## wurtzite aluminum nitride (P6$_3$mc), Os$_{Al}$, charge +2, spin 1/2, about Cs symmetry, nucleus: Al with 4 N at 1.85 to 1.98 Å, 2.99 Å from the atom with the most spin, mean of 2 alike
PBEsol on HSE06 geometries results
²⁷Al quadrupolar coupling constant: 11.3 MHz
local spin population from Voronoi analysis: 0.012 electrons